## Al1 In1 P2 (P-4m2), substitutional Y impurity at the In site
DD-RSH-CAM results
nearest-neighbour Y–P distance, charge state 0: 2.65 angstrom
Y off-site displacement, q = 0: 0.02 angstrom